Computed values

| compound | symmetry | system | theory | remark | result |
|---|---|---|---|---|---|
| 4H-SiC | P63mc | Mg on Si's site next to Si on C's site, 4H polytype, charge 0, on the Si site with 4 C at 1.88 to 1.89 Å and the C site with 4 Si at 1.89 Å, atom: Mg with 4 C at 2.02 to 2.25 Å and 4 Si at 2.44 to 2.55 Å, part of the defect | PBEsol ΔSCF on r2SCAN geometries | such values missed their lab check, which had only other elements; the frozen core may make Mg's shifts 10 to 20% too large | Mg 2p core-level binding energy shift relative to substitutional Mg on the Si site in charge state -2 1.41 eV |
| MgO (magnesium monoxide) | - | B(Mg)-N(O) complex, charge -2, atom: Mg with 5 O at 2.06 to 2.15 Å, 1 N at 2.17 Å and 1 B at 2.51 Å, 2.2 Å from the defect | r2SCAN ΔSCF | such values missed their lab check, which had only other elements; the frozen core may make Mg's shifts 10 to 20% too large | binding-energy shift of the Mg 2p photoemission peak from its position in the defect-free material -0.78 eV; initial-state term of ΔEB(Mg 2p) (defective minus perfect crystal) -0.69 eV; final-state contribution to the Mg 2p core-level shift relative to the perfect crystal -0.09 eV |